Computed values

Task: estimate the r2SCAN meta-GGA result for ZrAuGa2 (P4/mmm) (remark: doubtful: the k-mesh, or the interpolation on it, may be too coarse).
Answer: density of states within about 0.2 eV of the Fermi level 0.340 states/eV per atom

Q: What does r2SCAN+D4 give for BaSiP2O8 (C2/m) (3 GPa)?
A: The volume is 11.9 Å³/atom.

Q: What does MS2 give for ScRhZn2 (I4/mmm)?
A: The density of states within about 0.2 eV of the Fermi level is 0.317 states/eV per atom and the mean Fermi velocity is 7.023 10⁵ m/s.

Task: estimate the r2SCAN meta-GGA result for CaZnSe2 (R-3m).
Answer: hole mass (harmonic mean over directions) 0.415 m_e

Task: estimate the HSE06 hybrid DFT result for TiCu2Al (Fm-3m) (remark: without LO-TO splitting).
Answer: highest zone-center phonon frequency 291 cm-1

Q: What does DFT (PBEsol) give for SrCa2P2 (P-3m1)?
A: The static dielectric constant is 14.6.

Task: estimate the r2SCAN+D3(BJ)-ATM result for In3Ga2AlSb6 (Pmm2).
Answer: formation energy -0.20 eV/atom

Task: estimate the HSE06 hybrid DFT result for Mo2RhCo (Pmmm).
Answer: density of states within about 0.2 eV of the Fermi level 0.402 states/eV per atom and mean Fermi velocity 6.980 10⁵ m/s

Q: What does HSEsol give for Mg2CdO3 (C2/c) (lattice parameters set to Mg2ZnO3 values)?
A: The calculated band gap is 3.63 eV.

Task: estimate the DFT (PBEsol) result for Lu2NS (R3m).
Answer: elastic Debye temperature 399.9 K

Task: estimate the WC result for Sn3GeSe8 (C2).
Answer: formation energy -0.26 eV/atom

Q: What does DFT (PBEsol) give for RhAsTe (P2_13) (lattice parameters set to RhAsSe values) (remark: doubtful)?
A: The mean electronic relative permittivity is 22.04 and the long-wavelength refractive index (mean over directions) is 4.694.

Task: estimate the BEEF-vdW result for MoFeCoSi (F-43m) (remark: without LO-TO splitting).
Answer: highest zone-center phonon frequency 291 cm-1

Q: What does r2SCAN meta-GGA give for CrCdAlF6 (P312)?
A: The lowest optical phonon at the zone centre (negative if imaginary) is -66.60 cm⁻¹.

Q: What does vdW-DF-C09 give for Cs2PbF6 (P-3m1)?
A: The volume is 18.3 Å³/atom.

Q: What does MS0 give for CaGa2Si2 (P6_3/mmc) (remark: doubtful)?
A: The density of states within about 0.2 eV of the Fermi level is 0.341 states/eV per atom.

Q: What does r2SCAN meta-GGA give for YZr3 (P-6m2)?
A: The phonon-limited resistivity at 300 K is 94.8 μΩ cm.

Task: estimate the HISS result for Mg2AgAlSe4 (I-42m).
Answer: elastic Debye temperature 245.3 K

Task: estimate the r2SCAN meta-GGA result for PbCdSn2Sb4 (I-4) (under biaxial strain of -0.8% in the (001) plane).
Answer: lowest optical phonon at the zone centre (negative if imaginary) 20.15 cm⁻¹

Task: estimate the SOGGA11 result for CaAlBiO (P6_3mc).
Answer: formation energy -1.41 eV/atom

Q: What does r2SCAN meta-GGA give for SrAl2O4 (Pnma)?
A: The lowest optical phonon at the zone centre (negative if imaginary) is 102.0 cm⁻¹, the mean electronic relative permittivity is 3.407 and the long-wavelength refractive index (mean over directions) is 1.846.
As measured, SrAl2O4 (P21) has a refractive index of 1.663 (at 589 nm, greatest principal value).

Task: estimate the PET-OMAD-S (machine-learned potential) result for orthorhombic NiGe (Pnma) (+1% uniaxial strain along [001]).
Answer: energy relative to the unstrained cell 0.439 meV/atom and uniaxial stress, positive in tension 1.043 GPa

Task: estimate the Stillinger-Weber (force field) result for Cd4HgZnTe6 (P3m1) (remark: without LO-TO splitting).
Answer: highest zone-center phonon frequency 259 cm-1

Q: What does DFT (PBEsol) give for Ti3NbNi2 (Fmm2)?
A: The calculated band gap is 0.00 eV.

Q: What does DFT (PBEsol) give for CsSr2O6I (R3) (remark: doubtful)?
A: The calculated band gap is 2.46 eV.

Q: What does MACE-MPA-0 (machine-learned potential) give for BeZn3Te2S2 (C2)?
A: The shear modulus (Hill average) is 29.75 GPa, the Young's modulus (Hill average) is 75.95 GPa, the highest zone-centre vibration of the computed cell is 420.9 cm⁻¹, the energy of mixing from BeZn3Te4 and BeZn3S4 in the I-42m structure is 45.09 meV/atom, the Poisson's ratio (Hill average) is 0.276 and the longitudinal speed of sound in a polycrystal is 4.496 km/s.

Task: estimate the DFT-LDA result for Y3Ru2Zn (P4/mmm).
Answer: density of states within about 0.2 eV of the Fermi level 0.674 states/eV per atom

Task: estimate the DFT (PBEsol) result for HfAuZnIn (F-43m).
Answer: formation energy -0.21 eV/atom

Q: What does DFT (PBEsol) give for ScCo3B2 (P6/mmm) (ε_[11-20] = +3%, uniaxial)?
A: The lowest optical phonon at the zone centre (negative if imaginary) is 150.4 cm⁻¹.

Task: estimate the HISS result for Pd6AgAu3Sn2 (Cm).
Answer: calculated band gap 0.00 eV

Q: What does r2SCAN+SOC give for ordered Sn0.25Ge0.375Si0.375 (Pm)?
A: The formation energy is 0.09 eV/atom.

Q: What does PET-OMAD-S (machine-learned potential) give for ordered Zn0.5Hg0.5S (Pmn2_1) (+1.5% biaxial strain in (001), no Poisson relaxation)?
A: The lowest optical phonon at the zone centre (negative if imaginary) is 22.82 cm⁻¹.